Computed values

GGA-PBEsol run on WRu2Zn (space group Fm-3m), neutral W vacancy, 32-atom cell finished: average DOS within approximately ±0.4 eV of the Fermi level = 0.543 states/eV per atom
HSE run on Cr2GaSe4 (space group Fd-3m) finished: average DOS within approximately ±0.4 eV of the Fermi level = 0.254 states/eV per atom, near-EF spin polarization = 55.87 %, highest spin moment of any atom = 3.326 μB
WC run on Ag₂Au₉Pd (space group P4/mmm, tetragonal) finished: average DOS within approximately ±0.4 eV of the Fermi level = 0.311 states/eV per atom
SCAN+rVV10 run on Ni₃AgY₂Ge₄ (space group C222, orthorhombic), Zn_Ge (site 2 of 3), site fraction 1/12 finished: average DOS within approximately ±0.4 eV of the Fermi level = 0.462 states/eV per atom
r2SCAN-L run on ZnPd₂Mg (space group P4/mmm, tetragonal) finished: average DOS within approximately ±0.4 eV of the Fermi level = 0.289 states/eV per atom
HSE run on LaTiO3 (space group R-3c), N substituting for O, 1 in 18 finished: average DOS within approximately ±0.4 eV of the Fermi level = 0.323 states/eV per atom
r2SCAN+D3(BJ)-ATM+SOC run on Ir₃Ru (space group C2/m, monoclinic) finished: average DOS within approximately ±0.4 eV of the Fermi level = 0.880 states/eV per atom
r²SCAN run on Au₄Ni₃ (space group I4/mmm, tetragonal), Ga_Au (13-fold site), site fraction 1/20 finished: average DOS within approximately ±0.4 eV of the Fermi level = 0.879 states/eV per atom, total magnetic moment per cell = 4.728 μB, highest spin moment of any atom = 0.685 μB
MS0 run on Ru₆YP₄ (space group P-6m2, hexagonal) finished: average DOS within approximately ±0.4 eV of the Fermi level = 0.406 states/eV per atom
GGA-PBEsol run on Sc8ZrN6 (space group R-3), O substituting for N, 16.7% O (remark: doubtful: the average over energy may be far from the value at the Fermi level itself, and can even change the other way) finished: average DOS within approximately ±0.4 eV of the Fermi level = 0.403 states/eV per atom
GGA-PBEsol run on NiAs-type CuSn finished: average DOS within approximately ±0.4 eV of the Fermi level = 0.340 states/eV per atom
DFT-LDA run on Al₃Pt (space group Pnma, orthorhombic) (remark: doubtful) finished: average DOS within approximately ±0.4 eV of the Fermi level = 0.243 states/eV per atom